DFT results

compound  case  theory  remark  mean length of the stretching bonds [Å]
α-cristobalite SiO2(101) with 4.9 single silanols per nm²  band of the antisymmetric C-H stretch of CH3 bonded to O (2 modes per cell) at the reacting site after the step O-H* + SiMe3(OMe) → O-SiMe2(OMe)* + CH4, 1.6 nm² cell  rev-vdW-DF2  the product may have lower forms  1.101
NH2/NH-terminated β-Si3N4(10-10) (4.5 NH2 nm⁻², 4.5 NH nm⁻²)  band of the C-H stretch of CH3 bonded to N (the lower in wavenumber of 2 such; 3 modes per cell) at the reacting site after the step N-H* + Hf(NMe2)4 → N-Hf(NMe2)3* + HNMe2, 1.3 nm² cell  rev-vdW-DF2  the product may have lower forms  1.115